crystal & system & theory & remark & a_iso(¹⁷O) [MHz] & ¹⁷O anisotropic hfi parameter (A∥ − a)/2 [MHz] & ¹⁷O CQ [MHz] & Voronoi spin population of the atom [electrons] \\
\hline
m-ZrO2 & (F(i) + Ga(Zr)) complex, charge -1, spin 1/2, about C1 symmetry, nucleus: O with 3 Zr at 2.05 to 2.11 Å, 4.59 Å from the atom with the most spin & DD-PBE0 on HSE06 geometries & this charge is never the stable one & -4.23 & -3.09 & -0.77 & 0.018 \\